When Pb$_2$YF$_7$ (P1, #1) is calculated with r²SCANh, the heat of formation is -3.37 eV/atom.

When CsAs$_4$O$_6$F (Pm, #6) is calculated with rev-vdW-DF2, the heat of formation is -1.43 eV/atom.